Simulation summary

[DFT-r2SCAN] rhombohedral Sb (space group R-3m), at 1 GPa: polarization-averaged intraband plasma energy = 2.565 eV, ωp (basal plane) = 2.941 eV, Drude ħω_p (c-axis component) = 1.562 eV, direction-averaged resistivity scaling figure of merit (ρ0λ) = 77.32 10⁻¹⁶ Ω m², basal-plane ρλ = 59.82 10⁻¹⁶ Ω m², ρλ product along [001] = 186.5 10⁻¹⁶ Ω m²